DFT results

When a defect pair of Ga at the Al position and Y at the Al position in w-AlN (charge +1, spin 1/2, about C1 symmetry, nucleus: Ga with 4 N at 1.90 to 1.97 Å, part of the defect, 1.97 Å from the atom with the most spin) is calculated with DD-PBE0 on HSE06 geometries (remark: the isotropic part lacks core polarization), the gallium-69 contact hyperfine constant is -94.2 MHz and the b(⁶⁹Ga) (axial hf term, A∥ = a + 2b) is 2.73 MHz.
We ran r2SCAN on HSE06 geometries on a defect pair of C at the O position and Fe at the Ga position in monoclinic Ga2O3 (charge +3, spin 2, on the Ga site with 6 O at a mean 2.00 Å and the O site with 3 Ga at a mean 1.87 Å, about Cs symmetry, nucleus: Ga with 5 O at 1.88 to 2.03 Å, 3.52 Å from the atom with the most spin, mean of 2 alike) (remark: the isotropic part lacks core polarization; in a test radical the isotropic part was over 25% off the all-electron value) and found that its gallium-69 contact hyperfine constant is 10.1 MHz and its b(⁶⁹Ga) (axial hf term, A∥ = a + 2b) is 0.73 MHz.
We ran HSE06 on a defect pair of O at the P position and a Ga vacancy defect in zinc-blende GaP (charge -1, spin 1/2, about C1 symmetry, nucleus: Ga with 4 P at 2.33 to 2.38 Å, 2.33 Å from the atom with the most spin) (remark: the isotropic part lacks core polarization) and found that its gallium-69 contact hyperfine constant is -40.2 MHz and its b(⁶⁹Ga) (axial hf term, A∥ = a + 2b) is 2.10 MHz.
When a defect pair of Mn at the Ga position and Sc at the Ga position in wurtzite GaN (charge +1, spin 3/2, about Cs symmetry, nucleus: Ga with 4 N at 1.93 to 1.98 Å, 3.25 Å from the atom with the most spin, mean of 2 alike) is calculated with HSE06 (remark: the isotropic part lacks core polarization), the gallium-69 contact hyperfine constant is 10.7 MHz and the b(⁶⁹Ga) (axial hf term, A∥ = a + 2b) is 0.63 MHz.
We ran DD-PBE0 on HSE06 geometries on Mn at the Ga position in zinc-blende GaAs (charge 0, spin 2, about C3v symmetry, nucleus: Ga with 4 As at 2.44 to 2.46 Å, 4.01 Å from the atom with the most spin, mean of 3 alike) (remark: the isotropic part lacks core polarization) and found that its gallium-69 contact hyperfine constant is 21.3 MHz and its b(⁶⁹Ga) (axial hf term, A∥ = a + 2b) is 0.71 MHz.